Computed values

## Hf4Mo4C7N [P6_3mc]
DFT (r2SCAN) results
mass density: 11.14 g/cc
energy above the lowest-energy combination of other phases: 71 meV/atom
cohesion energy: 7.31 eV per atom
DOS at the Fermi level: 0.23 per eV per atom

## Ac3Cu4Si4 [I4/mmm]
DFT (r2SCAN) results
mass density: 7.63 g/cc
cohesion energy: 4.57 eV per atom
DOS at the Fermi level: 0.174 per eV per atom

## SrSi2 [P6/mmm]
DFT (r2SCAN) results
mass density: 3.50 g/cc
cohesion energy: 4.07 eV per atom
DOS at the Fermi level: 0.578 per eV per atom
expt.: SrSi2 (cubic, P4332): density = 3.35 g/cm³

## orthorhombic germanium monosulfide [Pnma]
r²SCAN+rVV10 results
mass density: 4.17 g/cc
energy above the lowest-energy combination of other phases: 39 meV/atom
cohesion energy: 3.83 eV per atom
expt.: density = 4.2 g/cm³ (orthorhombic, B16 type), cohesive energy = 715 kJ/mol (heats of formation)

## Fe4ZnGa [C2/m]
DFT (r2SCAN) results
mass density: 8.15 g/cc
energy above the lowest-energy combination of other phases: 29 meV/atom
cohesion energy: 3.89 eV per atom
DOS at the Fermi level: 0.33 per eV per atom

## PtSi2 [Fm-3m]
DFT (r2SCAN) results
mass density: 8.71 g/cc
energy above the lowest-energy combination of other phases: 31 meV/atom
cohesion energy: 5.43 eV per atom
DOS at the Fermi level: 0.25 per eV per atom

## Li3ZnGa2AlS7 [P1]
r²SCAN+rVV10 results
mass density: 2.90 g/cc
energy above the lowest-energy combination of other phases: 39 meV/atom
cohesion energy: 3.91 eV per atom

## Ti6Nb2N8Te [Cmmm]
DFT (r2SCAN) results
mass density: 5.50 g/cc
cohesion energy: 6.35 eV per atom
DOS at the Fermi level: 0.425 per eV per atom

## La3TaS7 [P6_3]
DFT (r2SCAN) results
mass density: 4.90 g/cc
energy above the lowest-energy combination of other phases: 10 meV/atom
cohesion energy: 5.72 eV per atom

## ScAu2Ga [P6_3/mmc]
DFT (r2SCAN) results
mass density: 11.45 g/cc
cohesion energy: 4.09 eV per atom
DOS at the Fermi level: 0.52 per eV per atom

## Lu2BeSiO6 [P2_1/c]
DFT (r2SCAN) results
mass density: 8.72 g/cc
energy above the lowest-energy combination of other phases: 217 meV/atom
cohesion energy: 6.69 eV per atom

## Cs2AuH2 [R-3m]
r²SCAN+rVV10 results
mass density: 3.54 g/cc
energy above the lowest-energy combination of other phases: 103 meV/atom
cohesion energy: 2.22 eV per atom
DOS at the Fermi level: 0.49 per eV per atom

## LiBaTeF [P4/nmm]
r²SCAN+rVV10 results
mass density: 4.95 g/cc
cohesion energy: 4.40 eV per atom

## Cu6WSiSe8 [F-43m]
r²SCAN+rVV10 results
mass density: 6.08 g/cc
energy above the lowest-energy combination of other phases: -6 meV/atom
cohesion energy: 4.08 eV per atom

## MnTi3GeO10 [C2/m]
r²SCAN+U results
mass density: 4.33 g/cc
energy above the lowest-energy combination of other phases: 45 meV/atom

## BaCa9Ir20 [P-3m1]
DFT (r2SCAN) results
mass density: 13.39 g/cc
energy above the lowest-energy combination of other phases: 33 meV/atom
cohesion energy: 5.94 eV per atom
DOS at the Fermi level: 0.70 per eV per atom

## Li3Ga2C3 [P-3m1]
r²SCAN+rVV10 results
mass density: 3.26 g/cc
cohesion energy: 4.41 eV per atom
DOS at the Fermi level: 0.224 per eV per atom

## Mg3BeAl4Si4C9 [Cmcm]
DFT (LDA) results
mass density: 3.16 g/cc

## AgIn3Sb2Te2 [P-4m2]
r²SCAN+rVV10 results
mass density: 5.79 g/cc
energy above the lowest-energy combination of other phases: 12 meV/atom
cohesion energy: 2.97 eV per atom

## AlZr2SiSe2 [P-4m2]
DFT (r2SCAN) results
mass density: 5.72 g/cc
energy above the lowest-energy combination of other phases: 39 meV/atom
cohesion energy: 5.24 eV per atom
DOS at the Fermi level: 0.18 per eV per atom

## Ba4Sb2Te [I-42d]
r²SCAN+rVV10 results
mass density: 5.37 g/cc
energy above the lowest-energy combination of other phases: -50 meV/atom
cohesion energy: 4.01 eV per atom

## Ba10(AsO4)6(O2) [P-3]
DFT (r2SCAN) results
mass density: 5.05 g/cc
energy above the lowest-energy combination of other phases: 19 meV/atom
cohesion energy: 5.13 eV per atom

## Mn3CoSi4 [R3]
DFT (r2SCAN) results
mass density: 6.07 g/cc
energy above the lowest-energy combination of other phases: 44 meV/atom
cohesion energy: 4.47 eV per atom
DOS at the Fermi level: 0.37 per eV per atom

## LiMgTiTaO6 [R3]
DFT (r2SCAN) results
mass density: 5.69 g/cc
cohesion energy: 6.36 eV per atom

## Pb7LaGdTh7Cl48 [P1]
r²SCAN+rVV10 results
mass density: 4.25 g/cc
energy above the lowest-energy combination of other phases: 84 meV/atom
cohesion energy: 4.31 eV per atom

## Ni2AlB2 [Cmmm]
DFT (r2SCAN) results
mass density: 6.03 g/cc
energy above the lowest-energy combination of other phases: 140 meV/atom
cohesion energy: 5.29 eV per atom
DOS at the Fermi level: 0.22 per eV per atom

## Sb4As2Te3 [P-3m1]
r²SCAN+D4 results
mass density: 6.36 g/cc
energy above the lowest-energy combination of other phases: 36 meV/atom
DOS at the Fermi level: 0.06 per eV per atom

## Pd3PtSb4 [P6_3/mmc]
DFT (r2SCAN) results
mass density: 10.04 g/cc
energy above the lowest-energy combination of other phases: 46 meV/atom
cohesion energy: 3.95 eV per atom
DOS at the Fermi level: 0.43 per eV per atom

## Al2Te2Se [Cc]
r²SCAN+rVV10 results
mass density: 4.31 g/cc
energy above the lowest-energy combination of other phases: 19 meV/atom
cohesion energy: 3.71 eV per atom

## LaPrNi8Ru2 [Pmma]
DFT (r2SCAN) results
mass density: 8.88 g/cc
energy above the lowest-energy combination of other phases: 49 meV/atom
DOS at the Fermi level: 0.82 per eV per atom

## SrMn15TeS15 [Cm]
hybrid DFT (HSE06) results
mass density: 4.22 g/cc

## SnS2 (tin disulfide) [Fd-3m]
r²SCAN+rVV10 results
mass density: 4.36 g/cc
energy above the lowest-energy combination of other phases: -84 meV/atom
cohesion energy: 3.73 eV per atom
expt.: SnS2 (P-3m1): cohesive energy = 3.49 eV per atom (heats of formation); SnS2 (berndtite, P-3m1): density = 4.5 g/cm³ (synthetic)